Simulation summary

## Sc2ZnN [Cmcm], (041) surface
r²SCAN results
workfunction: 3.83 eV

## V₂InN [P6₃/mmc, no. 194], (101̄3) slab
r²SCAN results
workfunction: 4.24 eV